First-principles data

* layered LiNbO$_{2}$: GW (G0W0@PBEsol) calculated direct gap E$_{g}$,dir 2.466 eV